Calculations on (HF)4(NO2F) in P1 with optB86b-vdW yield a formation energy of -1.26 eV per atom.

With PBEsol with independent particles and HSE06's gap, at long wavelengths, we obtain for rhombohedral MgAgLuS3 in R3m (gap: HSE06, wavelength: 589, thickness: 500) a static refractive index in the independent-particle approximation of 2.57 and an IPA birefringence Δn(0) in the static limit of 0.071.

With DFT-LDA, we obtain for BaAgH in Cmcm (compare: mixture) a volume in the local-density approximation of 21.84 Å³/atom and an energy of formation ΔE_f (DFT-LDA) of -0.364 eV per atom.

With r2SCAN meta-GGA, we obtain for rhombohedral V2Ta2PbO11 in R-3m a formation energy of -2.66 eV per atom.

With r²SCAN+rVV10, we obtain for SiOI2 in C2 a total magnetic moment per atom of 0.00 Bohr magnetons per atom.

Calculations on trigonal PtPdSr6 in P312 with DFT (PBE) yield a total magnetic moment per atom of 0.00 Bohr magnetons per atom.

Calculations on trigonal Ga3MgN3 in P3m1 with HSE06 hybrid DFT yield a calculated E_gap of 2.74 eV.

With r2SCAN meta-GGA, we obtain for hexagonal GaBaGe in P-6m2 a total magnetic moment per atom of 0.00 Bohr magnetons per atom.

With DD-r²SCANH with spin-orbit coupling, we obtain for monoclinic Pa3NaO8 in C2/m a calculated E_gap of 5.03 eV.

With r²SCAN+rVV10, we obtain for tetragonal Sr4Sb2O in I4mm a ρ of 4.78 g cm⁻³, an energy relative to the most stable decomposition products of -78 meV/atom and an atomisation energy per atom of 4.16 eV per atom.

Measurements on CuSe (α, P63/mmc) find a formation enthalpy of -39.5 kJ/mol, or -0.205 eV/atom (298.15 K, direct synthesis calorimetry). With DFT (PBE), we obtain for CuSe in F-43m a formation energy of -0.13 eV per atom.

Calculations on hexagonal Pd2Sb in P6_3/mmc with r2SCAN meta-GGA yield an integrated solar absorptance A_sol of an optically flat surface of 39 %, a negative of the ratio of the real to the imaginary part of the permittivity at 800 nm of 0.44, a reflectance R at λ = 800 nm of 58 %, a luminous transmittance in daylight (10 nm film) of 29 % and a reflectance contrast between polarisations at 800 nm of 21 points.

Calculations on tetragonal Be2Ni2Mg in I4/mmm with r2SCAN meta-GGA yield a total magnetic moment per atom of 0.00 Bohr magnetons per atom.

As measured, LiLuF4 (I41/a) has a bulk modulus of 85 GPa (tetragonal I4_1/a, Birch-Murnaghan fit to experimental P-V data). With r2SCAN meta-GGA, we obtain for LiLuF4 in I41/a a bulk modulus of 93 GPa.

Calculations on trigonal Ga2MgAs2S4 in P-3m1 with r²SCAN+rVV10 yield a formation energy of -0.83 eV per atom.

Experimentally, TlCl (Pm-3m) has a band gap of 3.22 eV (indirect). Calculations on TlCl in Pm-3m with evGW0 yield a calculated E_gap of 3.66 eV.

Calculations on trigonal GaRaSiH in P3m1 with r2SCAN meta-GGA yield a highest zone-centre vibrational wavenumber excluding the longitudinal-optical (LO) shift of 1210 1/cm, a relative contribution of the strongest band to the total infrared intensity of 45 %, an IR intensity of the strongest mode of 3747 km/mol per formula unit and a total integrated infrared absorption intensity per unit volume of 94.96 km/mol per Å³.

Calculations on Tl2C2O4 in P21/c with HSE06 hybrid DFT yield a calculated E_g (direct) of 4.00 eV.

Calculations on rhombohedral NbZrYN3 in R3m with r²SCAN+rVV10 yield a ρ of 7.13 g cm⁻³, an atomisation energy per atom of 6.96 eV per atom and a DOS at the Fermi level of 0.252 per eV per atom.

With PET-OMAD, anharmonic (SCPH), static frequency at 300 K (on a structure that the potential relaxed and DFT didn't), we obtain for BaSn4Te5 in I4/m (temperature: 300) a static frequency of the lowest-lying zone-centre optic mode at 300 K by SCPH with a machine-learning interatomic potential of 20 1/cm.

Calculations on trigonal GaCsF3 in P-3m1 with HSE06 hybrid DFT yield a calculated E_gap of 6.29 eV.

Calculations on LaOI in P4/nmm (temperature: 300) with Boltzmann equation in r²SCAN+D4 yield an isotropic average of the lattice thermal conductivity tensor at 300 K (Boltzmann transport, r2SCAN meta-GGA) of 5.72 W/(m K).

Calculations on tetragonal NbCs2OF5 in I4mm with G0W0 from r²SCAN yield a smallest direct quasiparticle gap from G0W0 on top of r2SCAN of 8.47 eV and an E_g,dir − E_g (G0W0 on r2SCAN) of 0.00 eV.

With G0W0 from r²SCAN (with r²SCAN's spin-orbit coupling added), we obtain for rhombohedral Zn2Ba3As2O2 in R-3m a calculated lowest direct G₀W₀ quasiparticle gap including SOC of 1.54 eV and a calculated minimum direct gap minus fundamental gap from G0W0 with spin-orbit coupling of 0.01 eV.